DFT results

With r²SCAN+rVV10, we obtain for Ba<sub>5</sub>Sb<sub>2</sub>O<sub>2</sub> (P4/mmm, no. 123) (calculated at 300 K) a percentage ratio of third-order to harmonic forces under classical thermal sampling of 19, a % of heat-carrying phonon scattering from 4ph processes of 16 and a wave-like tunneling share of κ<sub>L</sub> in percent of 18. With r²SCAN, we obtain for rhabdophane-type samarium orthophosphate (P6<sub>4</sub>22, no. 181) (calculated at 600 K) a percentage ratio of third-order to harmonic forces under classical thermal sampling of 18, a % of heat-carrying phonon scattering from 4ph processes of 14 and a wave-like tunneling share of κ<sub>L</sub> in percent of 17. Calculations on CsCrCl<sub>3</sub> (cesium chromium trichloride) (C2/c, no. 15) (calculated at 300 K) with r²SCAN+U+rVV10 yield a percentage ratio of third-order to harmonic forces under classical thermal sampling of 26, a % of heat-carrying phonon scattering from 4ph processes of 18 and a wave-like tunneling share of κ<sub>L</sub> in percent of 17. With r²SCAN, we obtain for CeN (cerium mononitride) (Fm-3m, no. 225) (calculated at 300 K) a percentage ratio of third-order to harmonic forces under classical thermal sampling of 13, a % of heat-carrying phonon scattering from 4ph processes of 6 and a wave-like tunneling share of κ<sub>L</sub> in percent of 1.